DFT results

* NH3-promoted hydrolytic cleavage of the Si–O bond of Si(NH2)(OH)2-OSiH3 (a cluster representing silicon oxynitride) in water, 3 additional explicit H₂O, etchant at 1 mol L⁻¹, associative reaction path: ωB97M-V/SMD//B3LYP-D4 (remark: this method missed its lab check) electronic energy of the pre-reaction complex with respect to the separated reactants -54.6 kJ mol⁻¹, electronic energy of the first transition structure (Si–O formation accompanied by H transfer) measured from the reactants at infinite separation -17.9 kJ mol⁻¹, electronic energy of the intermediate adduct with respect to the isolated reactants -60.5 kJ mol⁻¹, ΔE_elec of the Si–O bond-breaking transition state TS2 vs. separated reactants -17.3 kJ mol⁻¹, electronic energy of the post-reaction complex with respect to the separated reactants -41.7 kJ mol⁻¹
* short-circuited Fe(001)/KNbO3(001)/Fe(001) capacitor with a tetragonal P4mm film, KO-terminated film of 17 cation planes, bcc Fe electrodes coherently strained to the film, sharp interfaces, monodomain: LDA on r²SCAN+rVV10 geometries (remark: the same calculation in r2SCAN+rVV10 missed its lab check; sensitive to the k-mesh; carriers spilled into the film in r2SCAN+rVV10, so barriers and fields reflect a pinned band edge, not the interface; includes any change in the interface's bonding) change in the interfacial barrier E_C − E_F on ferroelectric switching (P away from minus toward the electrode) 0.65 eV
* hydroxylated α-cristobalite SiO2(101) with 4.9 single silanols per nm², reaction O-Mn(EtCp)* + N2H4 → O-Mn(NHNH2)* + EtCpH (co-reactant's ligand exchange; following O-H* + Mn(EtCp)2 → O-Mn(EtCp)* + EtCpH; the grafted Mn is bonded to one O and one OH of the surface), cell cross-section 1.63 nm² parallel to the surface: r²SCAN+rVV10 ZPE correction to the activation barrier, relative to the adsorbed state -0.16 eV, zero-point energy correction to the transition-state energy relative to the separated reactants -0.07 eV, ΔZPE_ads before reaction 0.09 eV, zero-point energy correction to the reaction energy from the separated reactants to the separated products 0.01 eV
* a-In–Ga–Zn–O with cation ratio In:Ga:Zn = 1:2:1, Ga atom (neighbours O at 1.80, 1.84 and 1.92 Å; H at 1.59 Å; nearest metal Ga at 2.79 Å; 1.59 Å from the defect) at an O vacancy holding one H (charge -1; as H on metal; the missing O was bonded to 1 In and 2 Ga; nearest metals Ga at 1.9 Å, In at 2.0 Å, Ga at 2.5 Å, Zn at 2.7 Å and In at 3.1 Å): HSE06 on r²SCAN geometries (remark: such values missed their lab check; a learned potential made the glass; metals trap two of the electrons, and in HSE06 such forms are almost never as stable as charge +1; includes a lasting rearrangement of the glass) gallium-71 quadrupolar coupling C_Q 22.6 MHz, asymmetry parameter η of the electric field gradient tensor 0.55
* zinc-blende GeSi, yttrium dopant on a silicon site, an ordered alloy, charge 0, spin 1/2, about Cs symmetry, nucleus: Y with 4 Ge at 2.73 to 2.82 Å and 1 Si at 3.33 Å, part of the defect, 2.82 Å from the atom with the most spin: DD-PBE0 on HSE06 geometries (remark: sensitive to the k-mesh) net unpaired spin inside the atomic Voronoi polyhedron 0.076 electrons
* interstitial oxygen near the interface between amorphous Hf0.5Zr0.5O2 and the underlying amorphous SiO2, amorphous Hf0.5Zr0.5O2 layer, 5.8 Å away from interface 2, bonded to 2 oxygen when the charge is +2, and to 1 hafnium and 2 zirconium when it is -2: HSE (remark: one site in one model; its depth differs with its charge; this method missed its lab check) isotropic hyperfine coupling constant A_iso of the 17O nucleus with the most spin density, charge state -1 -58.8 MHz
* BaF2 (space group Fm-3m), fluorite-type structure, in tension along [110], other stresses relaxed: GGA-PBEsol true axial stress σ_t under 1% tensile strain 0.69 GPa, true axial stress σ_t under 2.5% tensile strain 1.67 GPa, true axial stress σ_t under 5% tensile strain 3.24 GPa, true axial stress σ_t under 7.5% tensile strain 4.64 GPa, true axial stress σ_t under 10% tensile strain 5.84 GPa, true axial stress σ_t under 12.5% tensile strain 6.85 GPa
* cluster of 6 Ti atoms on the bare GaN(10-10) surface, most stable cluster geometry obtained, surface reaction not included: r²SCAN+rVV10 (remark: this method missed its lab check; the intact adatom is only metastable; a larger cell may hold a lower, longer shape; rests on an intact structure that is metastable against reacting with the surface) binding energy per atom relative to isolated adatoms (positive = bound) -0.02 eV, energy required to detach a single atom from the cluster onto the bare surface as an isolated adatom 0.10 eV